compound & symmetry & system & theory & remark & result \\
\hline
VMoSb4 & Cm & As_Sb center (next to 2 Mo, 3 Sb and 1 V), 1 in 24 & PBEsol & - & density of states within about 0.4 eV of the Fermi energy 0.517 states/eV per atom \\
HfCrPt6 & P4/mmm & neutral Cr-on-Pt antisite (next to 4 Hf and 8 Pt), 32-atom cell & r2SCAN & - & average outward movement of the atoms coordinating the defect site -0.016 Å; maximum host-atom displacement Δr_max 0.061 Å \\
Ti2Mo2AlC3 & P3m1 & N_C center (site 6 of 6), 5.56% N & r2SCAN & - & lattice parameter a 3.039 Å; c 23.65 Å; mean dopant-site bond length (CN = 6) 2.200 Å; per-atom volume change ΔV/V0 -0.045 % \\
Ba3La3As2PSe3 & Cm & - & PBEsol & - & formation enthalpy -1.72 eV/atom \\
In4GaAl2As7 & R3m & F_i[0] center, 42-atom cell, from the pure elements & r2SCAN+D3(BJ)-ATM & - & formation energy E_f -2.13 eV \\
MnBi2S4 & I4_1/amd & Fe_Mn center, 1 in 4 & PBEsol & - & total magnetization of the cell 1 Bohr magnetons; largest on-site spin moment 3.926 Bohr magnetons \\
Co3NiAl4 & P4/mmm & - & OFR2 & - & density of states within about 0.4 eV of the Fermi energy 0.427 states/eV per atom; spin polarization around the Fermi energy 25.82 %; largest on-site spin moment 0.455 Bohr magnetons \\
B2 PdCu & Pm-3m & Si_Cu center, 1 in 16 & r2SCAN & - & substitution energy -2.44 eV \\
(100) CaFe2SiP surface & I4mm & 3.9 Å film & LDA+SOC & - & workfunction 4.17 eV \\
TiRu2IrCo4 & C2/m & - & HSE06 & - & density of states within about 0.4 eV of the Fermi energy 0.687 states/eV per atom \\
M-type lutetium tantalate & C2/c & Pt_Ta center, 1 in 4 & HSE06 & - & calculated max. energy gap near EF 1.899 eV; calculated energy of the lowest unoccupied state relative to the highest occupied state 1.401 eV; total magnetization of the cell 1 Bohr magnetons; largest on-site spin moment 0.420 Bohr magnetons \\
Sb4TeSe5 & Cm & - & PET-OMat-S+D3(BJ) (machine-learned potential) & - & formation enthalpy -0.26 eV/atom \\
Ta5W & Cmmm & neutral Ta vacancy (next to 12 Ta and 2 W), 24-atom cell, Ta-rich & HSE06 & doubtful: it includes the strain energy of another functional's geometry & formation energy E_f 3.72 eV \\
ScOsGe & P-62m & V_Os[0] center, 27-atom cell & PBEsol & - & density of states within about 0.4 eV of the Fermi energy 0.393 states/eV per atom \\
BaRh2Zn2 & I4/mmm & V_Ba[0] center, 25-atom cell & PBEsol & - & density of states within about 0.4 eV of the Fermi energy 0.648 states/eV per atom \\
(001) CaIr4Si2 surface & P4_2/mnm & 9.6 Å film & HSE06 & - & density of states within about 0.2 eV of the Fermi energy 0.482 states/eV per atom \\
AlAsSiS & - & Ga_Al center in a sheet, 1 in 12 & GAM & doubtful & ionisation energy 5.68 eV \\
Fe3Co4 & - & (001) film, about 10 Å thick ({100} on the underlying cubic axes), with Ni for the outermost Co & PBEsol & - & calculated Eg 0.00 eV \\
tin sesquiselenide & Cc & - & r2SCAN & - & calculated max. energy gap near EF 1.018 eV; calculated energy of the lowest unoccupied state relative to the highest occupied state 1.018 eV \\
InSb2O4Br & P4/mmm & neutral Br vacancy, 32-atom cell & PBEsol+D3(BJ) & doubtful & total magnetization of the cell 0.018 Bohr magnetons; largest on-site spin moment 0.001 Bohr magnetons \\
RuCoNiAl & I-4m2 & B_i[0] center, 32-atom cell & N12 & - & density of states within about 0.4 eV of the Fermi energy 1.154 states/eV per atom; spin polarization around the Fermi energy -28.93 %; total magnetization of the cell 17.6 Bohr magnetons; largest on-site spin moment 1.293 Bohr magnetons \\
LaCuAlSi2 & I-4m2 & La_Al[0] center, 25-atom cell, from the pure elements & LDA & doubtful: it includes the strain energy of another functional's geometry & formation energy E_f 1.45 eV \\
(100) Zn2SnSiAs4 surface & I-42m & 11.4 Å film & HSE06 & - & CBM depth below vacuum 4.53 eV \\
(100) Hf2TaMoSi2 surface & Pmn2_1 & 3.5 Å film & r2SCAN & - & γ_surf 2.62 J/m² \\